| Formula | Symmetry | Case | Theory | Lattice strain Δd/d$_0$ of the (0001) planes [%] |
|---|---|---|---|---|
| Mg$_3$Sb$_2$ | No. 164 | -2.25% biaxial strain in the (0001) plane | r2SCAN | 1.119 |
| YInAl$_2$O$_6$ | No. 155 | -3% biaxial strain in the (0001) plane | PBE | 1.706 |
| AlBN2 | P3m1 | -1.5% biaxial strain in the (0001) plane | PBE | 0.422 |
| CSi$_5$ | No. 187 | +0.5% biaxial strain in the (0001) plane | r2SCAN | -0.151 |
| ZrTiS$_4$ | No. 164 | +1% biaxial strain in the (0001) plane | PBE+D3(BJ) | -0.373 |
| ZnSiO3 | R32 | -1% biaxial strain in the (0001) plane | PBE | 0.515 |
| Hf$_3$Te$_4$ | No. 166 | -1.5% biaxial strain in the (0001) plane | PBE+D3(BJ) | 0.803 |
| Zn$_2$SSe | No. 156 | -2.4% biaxial strain in the (0001) plane | PBEsol | 1.576 |
| MoW$_3$S$_8$ | No. 160 | -2.25% biaxial strain in the (0001) plane | PBE+D3(BJ) | 1.160 |
| BiOF | No. 166 | -3.6% biaxial strain in the (0001) plane | PBEsol | 4.274 |
| chloromagnesite (MgCl$_2$) | - | +2.4% biaxial strain in the (0001) plane | PBE+D3(BJ) | -1.575 |
| LiIO3 | P63 | +2% biaxial strain in the (0001) plane | PBE | -0.015 |